Simulation summary

Task: estimate the PBEsol result for rutile RuO$_{2}$ (face: (0 0 1)).
Answer: Wulff-averaged surface energy 1.44 J/m2, Wulff area fraction of the main facet family 49 %, flatness of the equilibrium crystal shape 1, elongation ratio of the Wulff shape 1.05, Wulff crystal sphericity 0.91 and formation energy of a 5 nm nanoparticle -0.987 eV atom⁻¹

Task: estimate the r2SCAN result for Tb$_{2}$Zn$_{2}$Ga$_{3}$ intermetallic (space group Cmcm, #63).
Answer: ΔE$_{f}$ -0.65 eV atom⁻¹